Simulation summary

DFT-r2SCAN predicts that Ti$_{3}$IrPtIn$_{3}$ [P-6] has a volume per atom of 18 Å^3/atom.
r²SCAN+U predicts that Sr$_{2}$CrF$_{8}$ [C2/m] has a volume per atom of 15 Å^3/atom.